At the r2SCAN meta-GGA level, TiTa3C4 (Pm-3m) shows an EFG V_zz (Ti) of 0.00 ×10²¹ V/m², an EFG V_zz (Ta) of 1.97 ×10²¹ V/m², an EFG asymmetry parameter η at the Ta site of 0.00, an absolute value of the nuclear quadrupole coupling constant of tantalum of 151 MHz and a highest Ta NQR frequency of 32.4 MHz. According to r2SCAN meta-GGA, ZnCu7 (No. 225) has an EFG V_zz (Zn) of 0.00 ×10²¹ V/m². At the r2SCAN+rVV10 level, PaHCl (R-3m) shows an EFG V_zz (H) of 0.10 ×10²¹ V/m², an EFG asymmetry parameter η at the H site of 0.00, an absolute value of the nuclear quadrupole coupling constant of hydrogen of 0.0071 MHz, a highest H NQR frequency of 0.0053 MHz, an EFG V_zz (Cl) of 2.52 ×10²¹ V/m² and an EFG asymmetry parameter η at the Cl site of 0.00. According to r2SCAN meta-GGA, Al4PdBa (No. 51) has an EFG V_zz (Ba) of -5.74 ×10²¹ V/m², an EFG asymmetry parameter η at the Ba site of 0.82, an absolute value of the nuclear quadrupole coupling constant of barium of 32.8 MHz, a highest Ba NQR frequency of 18.1 MHz, an EFG V_zz (Pd) of -3.53 ×10²¹ V/m² and an EFG asymmetry parameter η at the Pd site of 0.85. According to r2SCAN+rVV10, Ti2Ag2P2S11 (No. 62) has an EFG V_zz (Ti) of 1.04 ×10²¹ V/m², an EFG asymmetry parameter η at the Ti site of 0.77, an absolute value of the nuclear quadrupole coupling constant of titanium of 6.20 MHz and a highest Ti NQR frequency of 1.24 MHz. At the r2SCAN meta-GGA level, GaAuNb4C2 (No. 187) shows an EFG V_zz (Ga) of -14.8 ×10²¹ V/m², an EFG asymmetry parameter η at the Ga site of 0.00, an absolute value of the nuclear quadrupole coupling constant of gallium of 61.1 MHz, a highest Ga NQR frequency of 30.5 MHz and an EFG V_zz (C) of 0.01 ×10²¹ V/m². According to r2SCAN meta-GGA, Zr3NiRhPtAl3 (P-6) has an EFG V_zz (Zr) of 4.54 ×10²¹ V/m², an EFG asymmetry parameter η at the Zr site of 0.09, an absolute value of the nuclear quadrupole coupling constant of zirconium of 19.3 MHz, a highest Zr NQR frequency of 5.79 MHz, an EFG V_zz (Ni) of 3.39 ×10²¹ V/m² and an EFG asymmetry parameter η at the Ni site of 0.00. According to r2SCAN meta-GGA, SnNi6Mn (No. 187) has an EFG V_zz (Mn) of 0.28 ×10²¹ V/m², an EFG asymmetry parameter η at the Mn site of 0.00, an absolute value of the nuclear quadrupole coupling constant of manganese of 2.23 MHz, a highest Mn NQR frequency of 0.669 MHz, an EFG V_zz (Sn) of 0.59 ×10²¹ V/m² and an EFG asymmetry parameter η at the Sn site of 0.00. At the r2SCAN meta-GGA level, Nb2CaO6 (No. 55) shows an EFG V_zz (Ca) of 5.10 ×10²¹ V/m², an EFG asymmetry parameter η at the Ca site of 0.06, an absolute value of the nuclear quadrupole coupling constant of calcium of 5.03 MHz, a highest Ca NQR frequency of 1.08 MHz, an EFG V_zz (Nb) of 5.37 ×10²¹ V/m² and an EFG asymmetry parameter η at the Nb site of 0.80. At the r2SCAN meta-GGA level, LaRhF7 (P21/c) shows an EFG V_zz (La) of -10.6 ×10²¹ V/m², an EFG asymmetry parameter η at the La site of 0.59, an absolute value of the nuclear quadrupole coupling constant of lanthanum of 52.6 MHz, a highest La NQR frequency of 10.8 MHz, an EFG V_zz (Rh) of -24.9 ×10²¹ V/m² and an EFG asymmetry parameter η at the Rh site of 0.02. At the r2SCAN meta-GGA level, Fe2La2Si2N (No. 12) shows an EFG V_zz (Si) of 3.18 ×10²¹ V/m², an EFG asymmetry parameter η at the Si site of 0.48, an EFG V_zz (N) of -1.13 ×10²¹ V/m², an EFG asymmetry parameter η at the N site of 0.43, an absolute value of the nuclear quadrupole coupling constant of nitrogen of 0.560 MHz and a highest N NQR frequency of 0.480 MHz. At the r2SCAN meta-GGA level, UNa4S5 (No. 87) shows an EFG V_zz (Na) of 0.79 ×10²¹ V/m², an EFG asymmetry parameter η at the Na site of 0.06, an absolute value of the nuclear quadrupole coupling constant of sodium of 1.99 MHz, a highest Na NQR frequency of 0.994 MHz, an EFG V_zz (U) of 26.3 ×10²¹ V/m² and an EFG asymmetry parameter η at the U site of 0.00. According to r2SCAN+rVV10, ZnAgCsI4 (No. 11) has an EFG V_zz (Zn) of 2.08 ×10²¹ V/m², an EFG asymmetry parameter η at the Zn site of 0.44, an absolute value of the nuclear quadrupole coupling constant of zinc of 6.12 MHz and a highest Zn NQR frequency of 1.77 MHz. At the r2SCAN meta-GGA level, Mg2InSn2 (Cmmm) shows an EFG V_zz (Mg) of -0.21 ×10²¹ V/m², an EFG asymmetry parameter η at the Mg site of 0.86, an absolute value of the nuclear quadrupole coupling constant of magnesium of 1.02 MHz, a highest Mg NQR frequency of 0.275 MHz, an EFG V_zz (In) of 5.76 ×10²¹ V/m² and an EFG asymmetry parameter η at the In site of 0.58. According to r2SCAN meta-GGA, PbZn2As2 (No. 164) has an EFG V_zz (Zn) of 1.76 ×10²¹ V/m², an EFG asymmetry parameter η at the Zn site of 0.00, an absolute value of the nuclear quadrupole coupling constant of zinc of 5.18 MHz, a highest Zn NQR frequency of 1.55 MHz, an EFG V_zz (Pb) of 3.94 ×10²¹ V/m² and an EFG asymmetry parameter η at the Pb site of 0.00. At the r2SCAN+rVV10 level, VPuCsS4 (No. 11) shows an EFG V_zz (Cs) of 5.86 ×10²¹ V/m², an EFG asymmetry parameter η at the Cs site of 0.75, an absolute value of the nuclear quadrupole coupling constant of cesium of 0.486 MHz, a highest Cs NQR frequency of 0.098 MHz, an EFG V_zz (V) of 2.70 ×10²¹ V/m² and an EFG asymmetry parameter η at the V site of 0.88. At the r2SCAN meta-GGA level, Fe2Sr2P2N (No. 12) shows an EFG V_zz (Sr) of -1.70 ×10²¹ V/m², an EFG asymmetry parameter η at the Sr site of 0.29, an absolute value of the nuclear quadrupole coupling constant of strontium of 12.5 MHz, a highest Sr NQR frequency of 2.07 MHz, an EFG V_zz (Fe) of 3.01 ×10²¹ V/m² and an EFG asymmetry parameter η at the Fe site of 0.49. According to r2SCAN+rVV10, YGaTe2 (R-3m) has an EFG V_zz (Te) of 3.42 ×10²¹ V/m² and an EFG asymmetry parameter η at the Te site of 0.00. At the r2SCAN+U level, Cr2Eu2O7 (No. 12) shows an EFG V_zz (Cr) of 1.31 ×10²¹ V/m², an EFG asymmetry parameter η at the Cr site of 0.34, an absolute value of the nuclear quadrupole coupling constant of chromium of 4.75 MHz and a highest Cr NQR frequency of 2.42 MHz. At the r2SCAN+U level, MnSrF6 (No. 166) shows an EFG V_zz (Sr) of 1.12 ×10²¹ V/m², an EFG asymmetry parameter η at the Sr site of 0.00, an absolute value of the nuclear quadrupole coupling constant of strontium of 8.28 MHz, a highest Sr NQR frequency of 1.38 MHz, an EFG V_zz (Mn) of -0.51 ×10²¹ V/m² and an EFG asymmetry parameter η at the Mn site of 0.00. At the r2SCAN meta-GGA level, Cu2NiY (No. 63) shows an EFG V_zz (Y) of 3.98 ×10²¹ V/m², an EFG asymmetry parameter η at the Y site of 0.09, an EFG V_zz (Ni) of 5.20 ×10²¹ V/m², an EFG asymmetry parameter η at the Ni site of 0.26, an absolute value of the nuclear quadrupole coupling constant of nickel of 20.4 MHz and a highest Ni NQR frequency of 10.3 MHz. According to r2SCAN+rVV10, C14H18BrNOS (No. 4) has an EFG V_zz (O) of -12.4 ×10²¹ V/m², an EFG asymmetry parameter η at the O site of 0.59, an absolute value of the nuclear quadrupole coupling constant of oxygen of 7.68 MHz, a highest O NQR frequency of 2.17 MHz, an EFG V_zz (N) of -7.75 ×10²¹ V/m² and an EFG asymmetry parameter η at the N site of 0.28. At the r2SCAN meta-GGA level, CuCo3Sc4 (No. 123) shows an EFG V_zz (Cu) of -1.49 ×10²¹ V/m², an EFG asymmetry parameter η at the Cu site of 0.00, an absolute value of the nuclear quadrupole coupling constant of copper of 7.94 MHz and a highest Cu NQR frequency of 3.97 MHz. At the r2SCAN meta-GGA level, ScCaS2F (No. 129) shows an EFG V_zz (Ca) of 0.84 ×10²¹ V/m², an EFG asymmetry parameter η at the Ca site of 0.00, an absolute value of the nuclear quadrupole coupling constant of calcium of 0.829 MHz, a highest Ca NQR frequency of 0.178 MHz, an EFG V_zz (Sc) of -5.50 ×10²¹ V/m² and an EFG asymmetry parameter η at the Sc site of 0.00.